Calculated properties

K₄Ca₄As₃P (space group I4mm, no. 107); DFT-r2SCAN; KCaAs–KCaP mixing energy (P4/nmm endmembers as reference): 0.666 meV per atom
K₄Ca₄AsP₃ (space group I4mm, no. 107); MS0 (remark: doubtful: it includes the strain energy of another functional's geometry); KCaAs–KCaP mixing energy (P4/nmm endmembers as reference): 0.954 meV per atom